RhPt3Zn4 (P4/mmm), Pd on the Pt site (site 2 of 3), 8.33% Pd by PBEsol => density of electronic states g(E) within roughly 0.4 eV on either side of the Fermi level 0.257 states/eV per atom
ScZr3S (Pm-3m) by LDA (VWN) => density of electronic states g(E) within roughly 0.4 eV on either side of the Fermi level 0.977 states/eV per atom
Sr2Ag4ZnSn3 (P-4m2) by HSE06 => density of electronic states g(E) within roughly 0.4 eV on either side of the Fermi level 0.385 states/eV per atom
Sc4IrNi2Zn (R-3m) by WC => density of electronic states g(E) within roughly 0.4 eV on either side of the Fermi level 0.668 states/eV per atom